{"formula": "hexagonal MgAu2Ga", "sg": "P6_3/mmc, no. 194", "case": "(0001) surface plane, top layer half a layer of Mg, then Au", "xc": "DFT (r2SCAN)", "direction-averaged surface stress (tensile positive) [N/m]": 0.5}
{"formula": "C6H12CaMnO12", "sg": "C2/c", "case": "(31-1) surface, ending in H (out of CH4O) over H, HO (out of HO2), half a plane of H2O2, O (out of HO2), CH3O (out of CH4O) and O", "xc": "r²SCAN+U+rVV10", "direction-averaged surface stress (tensile positive) [N/m]": 0.4}
{"formula": "tetragonal SrAl4", "sg": "I4/mmm, no. 139", "case": "(112) surface plane, top layer Al, then SrAl2", "xc": "DFT (r2SCAN)", "direction-averaged surface stress (tensile positive) [N/m]": 1.5}
{"formula": "trigonal BaMn2F6", "sg": "P-31m, no. 162", "case": "(11-20) surface plane, top layer 2 F, then F", "xc": "r²SCAN+U", "direction-averaged surface stress (tensile positive) [N/m]": 0.1}
{"formula": "perovskite YRuO3", "case": "(100) surface plane, top layer 2 O, then Y", "xc": "DFT (r2SCAN)", "direction-averaged surface stress (tensile positive) [N/m]": 0.8}
{"formula": "YFeSi2", "sg": "P21/m", "case": "(001) surface, ending in Si over Y", "xc": "DFT (r2SCAN)", "direction-averaged surface stress (tensile positive) [N/m]": 0.3}
{"formula": "trigonal GdAl2Si2", "sg": "P-3m1, no. 164", "case": "(0001) surface plane, top layer Al, then Si", "xc": "DFT (r2SCAN)", "direction-averaged surface stress (tensile positive) [N/m]": 1.5}
{"formula": "monoclinic Mg13Co", "sg": "C2/m, no. 12", "case": "(100) surface plane, top layer Mg, then 2 Mg", "xc": "DFT (r2SCAN)", "direction-averaged surface stress (tensile positive) [N/m]": 0.7}
{"formula": "tetragonal TiTa2O6", "sg": "P4_2/mnm, no. 136", "case": "(100) surface plane, top layer 3 O, then TiTa2", "xc": "DFT (r2SCAN)", "direction-averaged surface stress (tensile positive) [N/m]": -0.1}
{"formula": "orthorhombic PZO", "sg": "Pbam, no. 55", "case": "(010) surface plane, top layer half a layer of O, then O", "xc": "DFT (r2SCAN)", "direction-averaged surface stress (tensile positive) [N/m]": 0.2}
{"formula": "rhombohedral barium manganese carbonate", "sg": "R-3, no. 148", "case": "(10-14) surface plane, top layer O, then O and O", "xc": "r²SCAN+U", "direction-averaged surface stress (tensile positive) [N/m]": 1.0}
{"formula": "tetragonal ZrIn2", "sg": "I4_1/amd, no. 141", "case": "(116) surface plane, top layer ZrIn2, then ZrIn2", "xc": "DFT (r2SCAN)", "direction-averaged surface stress (tensile positive) [N/m]": 2.2}
{"formula": "BaPb", "sg": "Cmcm", "case": "(001) surface, ending in BaPb over BaPb", "xc": "DFT (r2SCAN)", "direction-averaged surface stress (tensile positive) [N/m]": 0.9}
{"formula": "Ba4Si3Br2", "sg": "P21/c", "case": "(100) surface, ending in Br over Br", "xc": "r²SCAN+rVV10", "direction-averaged surface stress (tensile positive) [N/m]": 0.1}
{"formula": "tetragonal YPt5Al2", "sg": "I4/mmm, no. 139", "case": "(101) surface plane, top layer half a layer of Y, then Pt", "xc": "DFT (r2SCAN)", "direction-averaged surface stress (tensile positive) [N/m]": 3.6}
{"formula": "rhombohedral FeTi2(PO4)3", "sg": "R-3c, no. 167", "case": "(01-12) surface plane, top layer half a layer of Fe, then O", "xc": "DFT (r2SCAN)", "direction-averaged surface stress (tensile positive) [N/m]": 0.5}
{"formula": "cubic Sr8Al7", "sg": "P2_13, no. 198", "case": "(110) surface plane, top layer Sr, then Sr (out of SrAl), Sr, Al (out of SrAl) and 2 Al", "xc": "DFT (r2SCAN)", "direction-averaged surface stress (tensile positive) [N/m]": 0.2}
{"formula": "tetragonal In2BiAs", "sg": "I-42d, no. 122", "case": "(001) surface plane, top layer half a layer of In, then BiAs", "xc": "r²SCAN+rVV10", "direction-averaged surface stress (tensile positive) [N/m]": 0.6}
{"formula": "CoGa4", "sg": "Im-3m", "case": "(310) surface, ending in half a plane of CoGa2 over 2 Ga", "xc": "DFT (r2SCAN)", "direction-averaged surface stress (tensile positive) [N/m]": 0.0}
{"formula": "monoclinic Zr4CuSi4", "sg": "C2/m, no. 12", "case": "(001) surface plane, top layer ZrSi, then ZrSi and Cu", "xc": "DFT (r2SCAN)", "direction-averaged surface stress (tensile positive) [N/m]": 2.0}
{"formula": "trigonal BaRu2O6", "sg": "P-31m, no. 162", "case": "(0001) surface plane, top layer half a layer of Ba, then 3 O", "xc": "DFT (r2SCAN)", "direction-averaged surface stress (tensile positive) [N/m]": -0.5}
{"formula": "hexagonal La3TiBi5", "sg": "P6_3/mcm, no. 193", "case": "(10-11) surface plane, top layer half a layer of LaBi, then Bi", "xc": "r²SCAN+rVV10", "direction-averaged surface stress (tensile positive) [N/m]": 0.7}
{"formula": "beta′-TaRu", "case": "(100) surface plane, top layer half a layer of Ru, then Ta", "xc": "DFT (r2SCAN)", "direction-averaged surface stress (tensile positive) [N/m]": 4.7}
{"formula": "monoclinic Tl2Cu2Hf3Se8", "sg": "C2/m, no. 12", "case": "(20-1) surface plane, top layer Tl, then Se", "xc": "r²SCAN+rVV10", "direction-averaged surface stress (tensile positive) [N/m]": 0.1}
{"formula": "orthorhombic Ti3SnC", "sg": "Cmcm, no. 63", "case": "(010) surface plane, top layer Sn, then 2 Ti", "xc": "DFT (r2SCAN)", "direction-averaged surface stress (tensile positive) [N/m]": 2.9}
{"formula": "hexagonal Pt2Sn3", "sg": "P6_3/mmc, no. 194", "case": "(10-10) surface plane, top layer half a layer of Sn, then PtSn", "xc": "DFT (r2SCAN)", "direction-averaged surface stress (tensile positive) [N/m]": 0.8}
{"formula": "tetragonal YbAu4", "sg": "I4/m, no. 87", "case": "(110) surface plane, top layer Au, then Au and Yb", "xc": "DFT (r2SCAN)", "direction-averaged surface stress (tensile positive) [N/m]": 0.9}
{"formula": "monoclinic Y2PdSi2", "sg": "C2/m, no. 12", "case": "(010) surface plane, top layer Y2PdSi2, then Y2PdSi2", "xc": "DFT (r2SCAN)", "direction-averaged surface stress (tensile positive) [N/m]": 1.1}
{"formula": "orthorhombic Cs2SiAs2", "sg": "Ibam, no. 72", "case": "(110) surface plane, top layer Cs, then As", "xc": "r²SCAN+rVV10", "remark": "The ionisation energy lies outside the usual range, so it may be wrong", "direction-averaged surface stress (tensile positive) [N/m]": 0.2}
{"formula": "B3 magnesium selenide", "case": "(110) surface plane, top layer MgSe, then MgSe", "xc": "r²SCAN+rVV10", "direction-averaged surface stress (tensile positive) [N/m]": 0.1}
{"formula": "MnNbS5", "sg": "P21/m", "case": "(101) surface, ending in S over S, S and S", "xc": "r²SCAN+rVV10", "direction-averaged surface stress (tensile positive) [N/m]": 0.5}
{"formula": "rhombohedral KTe3O6F", "sg": "R-3, no. 148", "case": "(01-12) surface plane, top layer Te, then O", "xc": "DFT (r2SCAN)", "direction-averaged surface stress (tensile positive) [N/m]": -0.3}